DFT results

r2SCAN + Boltzmann transport with a constant relaxation time gives Ta₅B₆ (Cmmm) (crystal structure from r2SCAN, cell edges a, c, b in order of increasing length) (remark: this method missed its lab check on Hall coefficients for a constant mean free path) an ordinary weak-field Hall coefficient at 295 K (negative if electron-like) (field along a) of -6.30 ×10⁻¹⁰ m³/C, an ordinary weak-field Hall coefficient at 295 K (negative if electron-like) (field along b) of -2.75 ×10⁻¹⁰ m³/C, an ordinary weak-field Hall coefficient at 295 K (negative if electron-like) (field along c) of -1.21 ×10⁻¹⁰ m³/C and an ordinary weak-field Hall coefficient at 295 K (negative if electron-like) (averaged over directions) of -3.42 ×10⁻¹⁰ m³/C.
r2SCAN + Boltzmann transport with a constant relaxation time gives Pt₂CuAl (P4/mmm) (relaxed using the r2SCAN functional) (remark: this method missed its lab check on Hall coefficients for a constant mean free path) an ordinary weak-field Hall coefficient at 295 K (negative if electron-like) (field along a) of 3.30 ×10⁻¹⁰ m³/C, an ordinary weak-field Hall coefficient at 295 K (negative if electron-like) (field along c) of 9.32 ×10⁻¹⁰ m³/C and an ordinary weak-field Hall coefficient at 295 K (negative if electron-like) (averaged over directions) of 5.31 ×10⁻¹⁰ m³/C.